Simulation summary

We ran detailed balance with unit sticking on RPBE//rev-vdW-DF2 on CH3NCH2(ads) on NbSi2(10-12) with Si termination (remark: the same calculation in rev-vdW-DF2 missed its lab check on binding energies) and found that its lg(k_des/s⁻¹) at T = 200 °C is 9.8, its lg(k_des/s⁻¹) at T = 300 °C is 11.3 and its lg(k_des/s⁻¹) at T = 400 °C is 12.3. When rutile TiO2 with 2 Sn for Ti in 8 formula units (one quasi-random cell, stress-free, space group P1, the ideal rutile cell's axes a ≤ b) is calculated with r2SCAN+rVV10 (remark: this method missed its lab check; functionals disagree on how polar it is; the cell is polar, so this may be a frozen ferroelectric's response; undoped rutile TiO2 comes out much too soft), the soft phonon frequency for polarization along a is 42 cm-1, the soft-mode frequency ω_s in the b direction is 42 cm-1, the ω_soft (E ∥ c) is 255 cm-1, the Δε_soft/ε_ion along a is 0.36, the relative contribution of the soft mode to the lattice dielectric constant along b is 0.44 and the proportion of the ionic dielectric response along c arising from the soft phonon is 0.44. We ran binary-encounter-Bethe (BEB) theory on Hartree-Fock orbitals with an ωB97M-V threshold on gaseous IF5 (name: iodine pentafluoride) (remark: not checked against measurements) and found that its 200 eV total electron ionisation (EI) cross-section is 7.27 Å², its 500 eV total electron ionisation (EI) cross-section is 4.89 Å² and its 1000 eV total electron ionisation (EI) cross-section is 3.14 Å². When Cl/Si(100)-(2×1) (atomic adsorption, each dimer precovered with one NH2 and one H, all NH2 on one side of the row) (adsorbate surface density 0.85 × 10¹⁸ m⁻²) is calculated with rev-vdW-DF2//r2SCAN+rVV10 (remark: not checked against measurements; a self-trapped state could be lower; the gap nearly closes, so it's sensitive to the cell and method; a bond of the surface opens), the adsorption energy E_ads (negative = exothermic) is -2.29 eV and the adsorption energy per half Cl2 molecule consumed, free Cl2 as reference is -0.87 eV. When gaseous AlCl(OSiH3) (name: chloro(siloxo)aluminium) is calculated with ωB97X-D3(BJ), the Hirshfeld atomic charge of Al is 0.49 e, the Hirshfeld atomic charge of Cl is -0.22 e, the Hirshfeld charge on the siloxo ligand is -0.27 e, the Hirshfeld spin population ρ_spin(Al) is 0.82, the Hirshfeld spin population ρ_spin(Cl) is 0.11 and the Hirshfeld spin population on the siloxo ligand is 0.07. We ran r2SCAN-D4//ωB97X-D3(BJ) on gaseous CrI (name: chromium monoiodide) (remark: not checked against measurements; a ground state's spin is unsure) and found that its adiabatic electron affinity is 1.45 eV. When reacted HCOOH (split into CHO2 (on Si) and H (on O)) on amorphous SiO2 after drying, with 1.4 free OH/nm² and exposed, strained Si centers (adsorbed at a surface density of 0.69 × 10¹⁴ per cm²) is calculated with r2SCAN on r2SCAN+rVV10 geometries (remark: one small patch, and a learned potential made the glass; the surface is metastable, as it has a lower form; other products may be lower), the vacuum-level shift upon adsorption (vs. the adsorbate-free surface) is -0.18 eV. We ran RPBE-D3//r2SCAN+rVV10 on SiI4 adsorbed on the clean anatase TiO2(101) surface (adsorbed without dissociation, 0.86/nm²) (remark: not checked against measurements; at best metastable, as a reacted form is lower in r2SCAN+rVV10) and found that its adsorption energy E_ads (negative = exothermic) is -0.65 eV. We ran r2SCAN on r2SCAN+rVV10 geometries on a C atom (in C2H6N; bonded to 3 H and N; one of 2 alike) of the adsorbed product of the step SiMe2(NMe2)2 → SiMe2(NMe2)* + NMe2* on bare TiN (100) substrate (adsorbed at a surface density of 0.86 × 10¹⁴ per cm²) (remark: the product may have lower forms) and found that its Bader effective charge of carbon in the ground state is 0.41 e. When gaseous SiH(OH)2 (name: hydridodihydroxosilicon) is calculated with binary-encounter-Bethe (BEB) theory on Hartree-Fock orbitals with an ωB97M-V threshold (remark: not checked against measurements), the total electron-impact ionization cross section at the peak is 6.71 Å² and the electron energy at the ionization cross section maximum is 82 eV. When a Zn atom (neighbours O at 1.89, 1.93, 2.03 and 2.04 Å; nearest metal In at 2.90 Å; 4.15 Å from the defect) at interstitial H (charge 0; as H on metal; nearest metals In at 2.3 Å, In at 2.5 Å, In at 2.6 Å, Ga at 2.7 Å and In at 2.8 Å) in low-density amorphous structure of InGaZnO4 at 4.75 grams per cubic centimetre is calculated with r²SCAN (remark: a learned potential made the glass; the structure isn't a minimum in HSE06; the isotropic part lacks core polarization; this form is never the stable one in HSE06), the isotropic ⁶⁷Zn hyperfine coupling constant is 16.8 MHz, the ⁶⁷Zn hyperfine principal value (smallest in magnitude) is 14.9 MHz, the ⁶⁷Zn hyperfine tensor eigenvalue of second-largest magnitude is 15.4 MHz and the principal ⁶⁷Zn HFCC (largest in magnitude) is 20.1 MHz. When the gas-phase ion-pair formation e⁻ + HfCl2(NEtMe) → HfCl2⁻ + NEtMe⁺ (rearranged) + e⁻ is calculated with ωB97M-V//ωB97X-D3(BJ) (remark: not checked against measurements), the thermodynamic threshold energy at 0 K is 7.85 eV.